First-principles data

compound	system	functional	remark	formation energy at the electrode's Fermi level (against O2 molecules) [eV]	scavenging energy to move this site's O into the electrode (negative if favourable) (between the electrode's inner atoms) [eV]	scavenging energy to move this site's O into the electrode (negative if favourable) (in a vacancy of N that the electrode already has) [eV]	energy to move this site's O to the nearer interface (negative if favourable) [eV]
oxygen vacancy in TiN(001)/a-Al₂O₃/TiN(001) stack with 5.2 extra O atoms per nm²	3.9 Å from the electrode's outer plane at interface 1, in the amorphous Al2O3, at a site bonded to 3 Al, 8.6×10¹³ per cm²	DFT (r2SCAN)	one site in one model; not checked against measurements	4.46	5.96	-0.40	2.22